Computed values

Within r²SCAN+rVV10 and r²SCAN, YInS2 [R3m] is found to have an elastic constant C11 of 80.2 GPa, an elastic constant C12 of 27.2 GPa, an elastic constant C13 of 24.8 GPa, an elastic constant C33 of 83.6 GPa, an elastic constant C44 of 15.0 GPa and an elastic constant C14 of -2.0 GPa.
W6PCl17 [C2] was studied in r²SCAN+U+rVV10 and PBEsol+U, where its elastic constant C46 equals 1.9 GPa.
Within DFT-r2SCAN, O4S3Y4 [#38] is found to have an elastic constant C11 of 195 GPa, an elastic constant C12 of 59.9 GPa, an elastic constant C13 of 55.9 GPa, an elastic constant C22 of 217 GPa, an elastic constant C23 of 61.4 GPa and an elastic constant C33 of 160 GPa.
kesterite Ag2ZnGeS4 [I-4] was studied in DFT-r2SCAN, where its elastic constant C16 equals -0.5 GPa.
hafnium vanadium oxide (HfV3O9) [#9] was studied in r²SCAN+U and HSE06, where its elastic constant C46 equals 0.6 GPa.
BaN10Si7 [#7] was studied in DFT-r2SCAN, where its elastic constant C46 equals -15.6 GPa.
La3N11Si6 [#100] was studied in DFT-r2SCAN, where its elastic constant C11 equals 316 GPa, its elastic constant C12 equals 135 GPa, its elastic constant C13 equals 76.1 GPa, its elastic constant C33 equals 275 GPa, its elastic constant C44 equals 91.6 GPa and its elastic constant C66 equals 141 GPa.
Within DFT-r2SCAN, Ag2BeS4Si [#82] is found to have an elastic constant C11 of 105 GPa, an elastic constant C12 of 64.1 GPa, an elastic constant C13 of 63.0 GPa, an elastic constant C33 of 86.7 GPa, an elastic constant C44 of 24.2 GPa and an elastic constant C66 of 37.7 GPa.
thallium tantalum sulfide (Tl3TaS4) [#217] was studied in r²SCAN+rVV10 and r²SCAN, where its elastic constant C11 equals 58.3 GPa, its elastic constant C12 equals 12.5 GPa and its elastic constant C44 equals 2.2 GPa.
cadmium zinc oxide (CdZn2O3) [#9] was studied in DFT-r2SCAN, where its elastic constant C11 equals 191 GPa, its elastic constant C12 equals 117 GPa, its elastic constant C13 equals 97.0 GPa, its elastic constant C22 equals 193 GPa, its elastic constant C23 equals 102 GPa and its elastic constant C33 equals 191 GPa.
GeF2 [P212121] was studied in r²SCAN+rVV10 and r²SCAN, where its elastic constant C11 equals 23.1 GPa, its elastic constant C12 equals 20.1 GPa, its elastic constant C13 equals 7.7 GPa, its elastic constant C22 equals 46.2 GPa, its elastic constant C23 equals 10.7 GPa and its elastic constant C33 equals 40.3 GPa.
Within DFT-r2SCAN, SrAg2SiSe2S2 [C2] is found to have an elastic constant C46 of 0.5 GPa.
scandium chromium vanadium oxide (Sc2CrVO6) [#146] was studied in PBEsol+U, where its elastic constant C15 equals -7.2 GPa.
LaMgO6RuSr [#7] was studied in r²SCAN and HSE06, where its elastic constant C11 equals 264 GPa, its elastic constant C12 equals 104 GPa, its elastic constant C13 equals 114 GPa, its elastic constant C22 equals 227 GPa, its elastic constant C23 equals 82.7 GPa and its elastic constant C33 equals 258 GPa.
Within r²SCAN+rVV10 and r²SCAN, AsMg2P3Sn2 [#5] is found to have an elastic constant C11 of 99.3 GPa, an elastic constant C12 of 50.4 GPa, an elastic constant C13 of 36.5 GPa, an elastic constant C22 of 84.4 GPa, an elastic constant C23 of 49.5 GPa and an elastic constant C33 of 101 GPa.
Within r²SCAN+rVV10 and r²SCAN, ZrGeTeSe3 [Cmc21] is found to have an elastic constant C44 of 22.4 GPa, an elastic constant C55 of 25.6 GPa and an elastic constant C66 of 12.2 GPa.
Within r²SCAN+rVV10 and r²SCAN, ZrTiS6 [Pm] is found to have an elastic constant C46 of 1.1 GPa.
Within DFT-r2SCAN, ordered In0.5Al0.5N [#33] is found to have an elastic constant C44 of 82.6 GPa, an elastic constant C55 of 78.1 GPa and an elastic constant C66 of 93.0 GPa.
Within DFT-r2SCAN, NaNbS6 [Cc] is found to have an elastic constant C11 of 28.3 GPa, an elastic constant C12 of 16.5 GPa, an elastic constant C13 of 18.2 GPa, an elastic constant C22 of 30.3 GPa, an elastic constant C23 of 13.8 GPa and an elastic constant C33 of 69.9 GPa.
ordered Mg0.8Zn0.2Se [#160] was studied in r²SCAN+rVV10 and r²SCAN, where its elastic constant C11 equals 84.3 GPa, its elastic constant C12 equals 40.2 GPa, its elastic constant C13 equals 35.1 GPa, its elastic constant C33 equals 92.3 GPa, its elastic constant C44 equals 15.5 GPa and its elastic constant C14 equals -7.6 GPa.
Within r²SCAN+rVV10 and r²SCAN, K2P2S7Sm [#5] is found to have an elastic constant C46 of 0.7 GPa.
Within DFT-r2SCAN, Nd3O12Sb5 [#217] is found to have an elastic constant C11 of 127 GPa, an elastic constant C12 of 32.1 GPa and an elastic constant C44 of 39.2 GPa.
Within r²SCAN+rVV10 and r²SCAN, MgBeTe2 [I-42d] is found to have an elastic constant C11 of 73.8 GPa, an elastic constant C12 of 37.8 GPa, an elastic constant C13 of 38.7 GPa, an elastic constant C33 of 60.7 GPa, an elastic constant C44 of 31.1 GPa and an elastic constant C66 of 27.9 GPa.
Within r²SCAN+U and HSE06, YBiFe2O6 [R3] is found to have an elastic constant C11 of 286 GPa, an elastic constant C12 of 147 GPa, an elastic constant C13 of 80.7 GPa, an elastic constant C33 of 170 GPa, an elastic constant C44 of 64.6 GPa and an elastic constant C14 of 7.9 GPa.
BaMg3TiN4 [Cm] was studied in DFT-r2SCAN, where its elastic constant C44 equals 73.1 GPa, its elastic constant C55 equals 75.8 GPa, its elastic constant C66 equals 84.9 GPa, its elastic constant C15 equals 0.6 GPa, its elastic constant C25 equals -2.5 GPa and its elastic constant C35 equals -11.7 GPa.
hexagonal K2SiF6 [P63mc] was studied in DFT-r2SCAN, where its elastic constant C11 equals 54.8 GPa, its elastic constant C12 equals 21.4 GPa, its elastic constant C13 equals 18.4 GPa, its elastic constant C33 equals 48.5 GPa and its elastic constant C44 equals 14.7 GPa.
CdCu2S3SiTe [#8] was studied in DFT-r2SCAN, where its elastic constant C44 equals 38.6 GPa, its elastic constant C55 equals 37.8 GPa, its elastic constant C66 equals 18.0 GPa, its elastic constant C15 equals 0.5 GPa, its elastic constant C25 equals -1.0 GPa and its elastic constant C35 equals 1.5 GPa.
F5O2Sn [#5] was studied in r²SCAN+rVV10 and HSE06, where its elastic constant C44 equals 4.7 GPa, its elastic constant C55 equals 14.0 GPa, its elastic constant C66 equals 10.8 GPa, its elastic constant C15 equals 6.0 GPa, its elastic constant C25 equals -1.9 GPa and its elastic constant C35 equals 5.9 GPa.
half-Heusler CoSnV was studied in DFT-r2SCAN, where its elastic constant C11 equals 286 GPa, its elastic constant C12 equals 102 GPa and its elastic constant C44 equals 49.5 GPa.
BBa3O7P [#186] was studied in DFT-r2SCAN, where its elastic constant C11 equals 106 GPa, its elastic constant C12 equals 65.9 GPa, its elastic constant C13 equals 38.1 GPa, its elastic constant C33 equals 129 GPa and its elastic constant C44 equals 29.2 GPa.
Within DFT-r2SCAN, PrP3O9·3H2O [#174] is found to have an elastic constant C11 of 67.0 GPa, an elastic constant C12 of 8.3 GPa, an elastic constant C13 of 41.2 GPa, an elastic constant C33 of 149 GPa and an elastic constant C44 of 11.1 GPa.
half-Heusler BiNiSc was studied in DFT-r2SCAN, where its elastic constant C11 equals 189 GPa, its elastic constant C12 equals 55.0 GPa and its elastic constant C44 equals 57.6 GPa.